Sc3NiC4 in Immm
functional: r²SCAN
crystallographic density Dx: 4.52 g/cm^3
energy relative to competing phases: -11 meV per atom
cohesive energy: 6.44 eV/atom
total DOS at the Fermi energy: 0.21 per eV per atom

Y₄NiMn₃O₁₂ in #2
functional: r2SCANh
enthalpy of formation: -3.0 eV/atom

CsFeF₃ in #15
functional: r2SCAN+U
crystallographic density Dx: 5.00 g/cm^3
energy relative to competing phases: -18 meV per atom

TiPd₂Al₃ in #123
functional: r²SCAN
bulk elastic modulus: 149 GPa

Ti3ON in C2/m, (131) surface
functional: r²SCAN
surface energy: 1.6 J/m²

alpha-CdSO₄
functional: AFQMC on cohesion (with the RPA's size correction)
E_coh (AFQMC): 4.049 eV/atom
fraction of the cohesive energy due to electron correlation: 47 %

Fe₅CoGa₂ in #115
functional: revTPSS
enthalpy of formation: -0.2 eV/atom

Ti₆VO₁₂ in #1
functional: r2SCAN+U
theoretical shear strength of the (001) planes in the a direction: 9.72 GPa
shear strain γ at the maximum of the stress–strain curve: 12 %

FeGa4Al in I4/mcm
functional: r²SCAN
bulk elastic modulus: 88 GPa

Mn3Pt5 in Cmmm
functional: r2SCAN+DMFT at 600 K with a fixed double counting, paramagnetic
charge gap of the paramagnetic DMFT solution: 0.0 eV
largest unscreened (instantaneous) local moment along one axis within DMFT: 4.04 μB
max. long-lived local moment mz (DMFT, PM phase): 3.90 μB

Heusler LuCu2In in Fm-3m
functional: r2SCAN+rVV10
theoretical band gap Eg: 0.0 eV

SrAu₃Si in #129
functional: r²SCAN
magnetization M: 0.0 μ_B/atom

ilmenite-type MnGeO₃
functional: HSE
magnetization M: 0.0 μ_B/atom

FeB-type LaSi in Pnma
functional: r²SCAN
crystallographic density Dx: 5.35 g/cm^3
energy relative to competing phases: -28 meV per atom
cohesive energy: 5.10 eV/atom
total DOS at the Fermi energy: 0.70 per eV per atom
observed: density = 5.43 g/cm³ (X-ray)

MgNi₃Si₂ in #194
functional: r2SCAN, at 300 K with vibrations
r2SCAN volume at 300 K including vibrational effects: 12.43 Å³/atom

MnFeSn₄ (110) surface in #97
functional: r²SCAN
surface energy: 0.7 J/m²